First-principles data

- Sc2RhSn6 (Cmmm): DFT (r2SCAN) N(E_F) 0.48 per eV per atom
- CsRbKH3 (P2_1/m): r2SCAN+rVV10 shifted to the HSE06 gap photon energy hν at the 1 per micron onset of direct absorption 3.85 eV, calculated energy difference ΔE (absorption onset minus band gap) 0.04 eV, photon energy hν at the 10 per micron onset of direct absorption 4.51 eV, optical absorption coefficient for vertical transitions at a wavelength of 589 nm 0.00 per μm, ideal solar cell efficiency for a 0.5 μm thick absorber with direct absorption only 0.2 %
- KLi2SiF8 (P-1): DFT (r2SCAN) saturation magnetic polarisation J_s 0.079 T
- Ba4MgZn3 (P4/mmm): DFT (r2SCAN) Mg NQCC (absolute value) 0.651 MHz, highest Mg NQR frequency 0.195 MHz